| Formula | Space group | Case | Functional | Surface energy [J/m2] |
|---|---|---|---|---|
| monoclinic Ag₂Pd₇F₁₈ | P2₁/c | (10-1) facet | r2SCAN+rVV10 | 0.90 |
| tetragonal PdSn₂ | I4/mcm | (101) facet | DFT (r2SCAN) | 0.57 |